DFT results

compound & space group & system & theory & remark & defect formation energy [eV] \\
\hline
PbBi$_{2}$S$_{4}$ & R$\bar{3}$m & neutral vacancy on the bismuth sublattice, 28-atom cell, from the pure elements & HSE & doubtful: it includes the strain energy of another functional's geometry & 4.25 \\